Simulation summary

Task: estimate the DFT-HSE06 result for OsSi (Pm3̄m, cubic) (r2SCAN-relaxed structure).
Answer: ballistic conductance per area (across the (001) plane) 0.461 ×10¹⁵ S/m², ballistic conductance per area (across the (110) plane) 0.484 ×10¹⁵ S/m² and ballistic conductance per area (across the (111) plane) 0.497 ×10¹⁵ S/m²

Q: What does B3LYP-D4/C-PCM with 12 explicit outer waters give for the monocation [Co(H₂NSO₃)(H₂O)₅]⁺ in water solution (octahedral, quartet, ligand bound by 1 amide N; ligand, in any protonation state: sulfamate)?
A: The mean bond length from Co to the ligand's amide N is 2.233 Å, the mean bond length from Co to water is 2.133 Å, the number of hydrogen bonds donated to the outer waters is 9 and the number of hydrogen bonds accepted from the outer waters is 4.

Q: What does LAK give for ScHCl (R3̄m, rhombohedral) (r2SCAN-relaxed structure) (remark: without dispersion, so weakly bound layers or chains may lie too far apart)?
A: The product ρλ of resistivity and mean free path (constant mean free path, along a) is 55.3 ×10⁻¹⁶ Ω m², the product ρλ of resistivity and mean free path (constant mean free path, along c) is 7630 ×10⁻¹⁶ Ω m² and the product ρλ of resistivity and mean free path (constant mean free path, from the conductivity's mean over directions) is 82.7 ×10⁻¹⁶ Ω m².

Task: estimate the r2SCAN + T-matrix and Boltzmann transport result for B-site As (As_B) in c-BN (defect charge +1, spin moment 1 μB, 1×10²⁰ defects per cm³, phonon-electron scattering not included) (remark: this method missed its lab check on dopants that give free carriers; leaves out scattering by the defect's spin or reorientation).
Answer: mean phonon-defect scattering rate from the mass change alone (3 THz) 0.75 ns⁻¹, mean phonon-defect scattering rate from the mass change alone (4 THz) 3.1 ns⁻¹, mean phonon-defect scattering rate from the mass change alone (6 THz) 41 ns⁻¹, mean phonon-defect scattering rate from the mass change alone (8 THz) 500 ns⁻¹, mean phonon-defect scattering rate from the mass change alone (12 THz) 100 ns⁻¹ and mean phonon-defect scattering rate from the mass change alone (16 THz) 63 ns⁻¹

Task: estimate the optB88-vdW//rev-vdW-DF2 result for SiCl on Si-terminated tetragonal MoSi₂(112) with 12.1 preadsorbed O atoms per nm² (simulation cell of 1.24 nm² in the surface plane) (remark: the same calculation in rev-vdW-DF2 missed its lab check on clean surfaces; the surface itself rearranges; the layer rearranges into a lower form than its reference; may include a further rebuilding of the surface).
Answer: formation energy (against SiH4(g), HCl(g) and H2(g)) -0.43 eV and change in adsorption energy from the clean surface (positive if weaker) 0.55 eV

Q: What does r2SCAN+rVV10 give for GaN (wurtzite), Sc content 41.7% of cation sites ((0001) growth plane, -1% biaxial strain, disorder represented by a single quasi-random Ga₂₈Sc₂₀N₄₈ supercell)?
A: The density is 4.929 g/cm³, the effective polar phonon frequency (perpendicular to c) is 546 cm-1 and the effective polar phonon frequency (along c) is 477 cm-1.

Task: estimate the rev-vdW-DF2 result for Si(OEt)4 adsorbed on bare TiN(100) (coverage 0.86 per nm², intact).
Answer: shortest bond from adsorbate O to surface Ti 2.12 Å

Task: estimate the RPBE on r2SCAN geometries result for Al impurity in Rh (Fm3̄m, cubic) (remark: the same calculation in r2SCAN missed its lab check on differences between solutes).
Answer: equilibrium activation energy of diffusion by vacancies, from its most stable site 3.22 eV

Q: What does DFT-r2SCAN give for an O atom (neighbours Ga at 1.87 Å (which has 4 O), In at 2.20 Å (5 O), In at 2.26 Å (3 O), In at 2.43 Å (6 O); 3.08 Å from the defect) at an O vacancy (charge 0; the missing O was bonded to 2 In and 1 Zn; nearest metals In at 1.3 Å, In at 2.2 Å, Zn at 2.8 Å, Ga at 3.2 Å and In at 3.5 Å) in amorphous oxide with a metal composition of In:Ga:Zn = 3:1:1 (remark: such values missed their lab check; a learned potential made the glass; includes a lasting rearrangement of the glass)?
A: The quadrupole coupling C_Q of ¹⁷O is -2.24 MHz and the field-gradient asymmetry η is 0.75.

Q: What does binary-encounter-Bethe (BEB) theory on Hartree-Fock orbitals with an ωB97M-V threshold give for gaseous Ga(NEt2) (name: (diethylamido)gallium) (remark: not checked against measurements)?
A: The peak total electron-impact ionization cross section is 16.4 Å² and the electron energy at the peak of the ionization cross section is 73 eV.

Q: What does ωB97M-V//ωB97X-D3(BJ) give for the gas-phase reaction Hf(CH3CH(CH3)O)4 + SiH3OH → Hf(CH3CH(CH3)O)3(OSiH3) + CH3CH(CH3)OH (second reactant: a molecular model of a lone silanol, in its smallest model; surface modeled: silica)?
A: The Eckart tunneling factor at the highest transition state (100 °C) is 1, the Eckart tunneling factor at the highest transition state (200 °C) is 1, the Eckart tunneling factor at the highest transition state (300 °C) is 1 and the Eckart tunneling factor at the highest transition state (400 °C) is 1.

Q: What does ωB97M-V//ωB97X-D3(BJ) give for gaseous Au(OH) (name: hydroxogold) (remark: not checked against measurements)?
A: The vertical ionization energy is 9.80 eV, the adiabatic ionization energy is 9.74 eV, the vertical electron affinity is 1.42 eV, the adiabatic electron affinity is 1.54 eV and the anion vertical detachment energy is 1.72 eV.

Task: estimate the r2SCAN+rVV10 result for the reaction imidazole → N2C3H3* + H* (by N-H scission) on clean Cu(111) (lateral cell area: 0.88 nm²).
Answer: Bader charge of the reacting N atom at the transition state -1.15 e and Bader charge of the reacting H atom at the transition state 0.08 e

Q: What does r2SCAN+rVV10 give for the reaction ZrBr3* + F* + HBr(g) → ZrBr4* + HF(g) at a top Zr atom (originally bonded to 6 F) on ZrF₄(100) in the β phase (lateral cell area of 1.54 nm²) (remark: not checked against measurements; a state may be metastable)?
A: The reaction energy of the ligand's uptake is 0.96 eV.

Q: What does HISS give for an O vacancy holding one H in amorphous In-Ga-Zn oxide (In:Ga:Zn = 3:1:2) (mean over sites, Fermi level at the conduction band minimum, against ½O2 and ½H2) (remark: a learned potential made the glass; not checked against measurements)?
A: The formation energy (charge +1) is 3.33 eV.

Q: What does r2SCAN with semicore states give for an O atom (bonded to 1 Ga and 2 Zn at 1.81 to 1.96 Å) in amorphous oxide with a metal composition of In:Ga:Zn = 1:3:2 (undefected host, quenched structure no. 3) (remark: such values missed their lab check; a learned potential made the glass; the sign means little, as η is near 1)?
A: The quadrupole coupling C_Q of ¹⁷O is -3.59 MHz.

Q: What does HSE06-D3//r2SCAN+rVV10 give for adsorbed PF₅ on hydroxylated alpha-Al₂O₃(0001), 15.3 bridging OH/nm² (coverage 0.73 per nm², reacted: split into POHF4 (with OH from the surface, unbound) and F (on Al), 1 P-F bond opened) (remark: not checked against measurements; other products may be lower)?
A: The reactive adsorption energy from the gas (negative if exothermic) is -1.72 eV.

Task: estimate the RPBE result for B segregant at the Ti-terminated Ir(111)/TiN(111) coincidence interface (areal solute density 1/1.02 nm⁻², commensurate 16:13 surface cells, θ = 13.9°, ε(TiN) = 0.8%, 0.8%) (remark: not checked against measurements; an idealized interface, with no sites tried inside the TiN).
Answer: segregation energy from an interstitial site in bulk Ir (negative if bound) (most stable site) -0.76 eV

Q: What does DFT-HSE06 give for interstitial H near the interface of amorphous HfO2 on amorphous InGa3Zn2O8 (6.3 Å into the amorphous InGa3Zn2O8 from interface 1, bonded to 1 O at charge +1, bonded to 1 Ga + 1 Zn at charge -1) (remark: one site in one model)?
A: The net spin moment (charge state -1) is 0.00 μB, the length of the H atom's shortest bond, to Ga (charge state -1) is 1.594 Å and the intrinsic atomic orbital (IAO) charge of the H atom (charge state -1) is -0.32 e.

Q: What does DFT-r2SCAN give for wurtzite GaN with Gd on 8.33% of the cation sites ((0001) film at +1% biaxial strain, one quasi-random Ga44Gd4N48 cell, single domain) (remark: the same calculation in r2SCAN+rVV10 missed its lab check)?
A: The piezoelectric constant d33,f of a clamped film (along its normal) is 3.57 pm/V.

Q: What does harmonic transition-state theory on r2SCAN+rVV10//rev-vdW-DF2 give for the reaction cyclo[CH2CH2CH2CHCH2CH2CHCH]* → cod* + H* on Si-terminated PtSi(011) (axes b < a < c) (cod: 1,5-cyclooctadiene) (remark: the same calculation in rev-vdW-DF2 missed its lab check on barriers)?
A: The log10 of the forward rate constant in s⁻¹ (200 °C) is -6.5, the log10 of the forward rate constant in s⁻¹ (300 °C) is -3.0, the log10 of the forward rate constant in s⁻¹ (400 °C) is -0.6 and the log10 of the backward rate constant in s⁻¹ (300 °C, per site at unit coverages) is -3.6.

Q: What does r2SCAN+rVV10 give for one S atom on free-standing monolayer h-BN with a single N vacancy (the relaxed defect's two sides differ, and one is called the upper) (remark: r2SCAN+rVV10 missed the one such barrier measured)?
A: The energy relative to the free atom (at the transition state for passing through) is -4.16 eV and the energy relative to an adatom on the pristine sheet (at the transition state for passing through) is -3.42 eV.

Q: What does DFT-HSE06 give for the F-for-O substitution in amorphous In-Zn oxide with 5 In to every 1 Zn (Fermi energy set to the CBM, with respect to ½F₂ and ½O₂) (remark: a learned potential made the glass; not checked against measurements; some sites trap no further electrons)?
A: The standard deviation over sites of the formation energy (charge +1) is 0.24 eV.

Task: estimate the r2SCAN ΔSCF result for an O atom (neighbours Zn at 1.86 Å (which has 4 O), Zn at 1.90 Å (5 O), Zn at 1.92 Å (4 O)) in amorphous oxide with a metal composition of In:Ga:Zn = 1:3:6 (undefected host, quenched structure no. 1) (remark: not checked against measurements; a learned potential made the glass).
Answer: core-level O 1s binding-energy shift (relative to its element's mean in the defect-free film) -0.91 eV